Simulation summary

Calculations on the reaction CF3C2H4SH → C3H4F3S* + H* (by S-H scission) on bare W(110) (1.13 nm² cell, gas at 10 Pa) with transition-state theory on optB88-vdW//r2SCAN+rVV10 (remark: r2SCAN+rVV10 missed its lab check on sticking probabilities; an upper limit; no saddle was found) yield a log10 of the reaction probability per surface collision at 250 °C of 0.0.
With harmonic transition-state theory on rev-vdW-DF2, we obtain for the reaction cyclo[CH(SiI)CHCHCHCH]* → (Cp)* + SiI* on Si-terminated C54-TiSi2(111) (remark: this method missed its lab check on barriers; the surface itself rearranges) a log10 of the site-normalized backward rate constant in s⁻¹ at unit coverages, 300 °C of 6.3.
With HSE06, we obtain for the oxygen–hydrogen complex (O_i–H_i) in alpha-quartz SiO2 (P3221, trigonal) (charge 0, spin 1/2, about C1 symmetry, nucleus: H with 1 O at 0.98 Å, part of the defect, 0.98 Å from the atom with the most spin) a ¹H Fermi contact coupling of -50.8 MHz, a ¹H anisotropic hyperfine constant b (A∥ = a + 2b) of 35.7 MHz, a Voronoi spin population of the atom of 0.015 electrons, an atomic s spin population ρs (PAW sphere) of -0.012 electrons and a net p-electron spin within the atom's projector augmented-wave sphere of 0.006 electrons.
With LAK, we obtain for Sc5Sn3 (P63/mcm, hexagonal) (after r2SCAN structural relaxation) a ρ₀λ product along a (constant mean free path approximation) of 35.7 ×10⁻¹⁶ Ω m², a resistivity–mean free path product for transport along c, constant-λ approximation of 33.5 ×10⁻¹⁶ Ω m² and a resistivity × mean free path (constant MFP, based on direction-averaged conductivity) of 34.9 ×10⁻¹⁶ Ω m².